First-principles data

## In-Ga-O in the amorphous phase (In:Ga at. ratio 2:1), 12 O atoms (those within 4 Å of the defect) at an O vacancy (charge 0; the missing O was bonded to 2 In and 1 Ga; nearest metals In at 1.7 Å, In at 1.7 Å, Ga at 2.6 Å, Ga at 3.1 Å and Ga at 3.3 Å)
r2SCAN meta-GGA results
remark: not checked against measurements; a learned potential made the glass; it may ionize in a larger cell
initial-state contribution to the mean oxygen 1s binding-energy shift from the same atoms in the absence of the defect: -0.21 eV

## low-density a-InGaZnO4 (ρ = 5.24 g/cm³), 10 O atoms (those within 4 Å of the defect) at an O vacancy (charge +2; the missing O was bonded to 2 Ga and 1 Zn; nearest metals Zn at 1.7 Å, Ga at 2.6 Å, Ga at 2.8 Å, Ga at 3.6 Å and Ga at 3.7 Å)
r2SCAN meta-GGA results
remark: not checked against measurements; a learned potential made the glass; includes a lasting rearrangement of the glass; without the cell's charged background, about 0.2 eV higher per unit of positive charge
initial-state contribution to the mean oxygen 1s binding-energy shift from the same atoms in the absence of the defect: 0.15 eV